Calculated properties

Formula  System  Functional  Electron binding energy of occupied level 1, numbered downward from the highest with degenerate levels taken together [eV]  Electron binding energy of occupied level 2, numbered downward from the highest with degenerate levels taken together [eV]  Electron binding energy of occupied level 3, numbered downward from the highest with degenerate levels taken together [eV]  Electron binding energy of occupied level 4, numbered downward from the highest with degenerate levels taken together [eV]  Electron binding energy of occupied level 5, numbered downward from the highest with degenerate levels taken together [eV]  Electron binding energy of occupied level 6, numbered downward from the highest with degenerate levels taken together [eV]
gaseous B(NCO)3  name: tris(isocyanato)borane  G0W0@ωB97X-D3(BJ)//ωB97X-D3(BJ)  11.8  12.5  13.5  16.6  17.0  18.0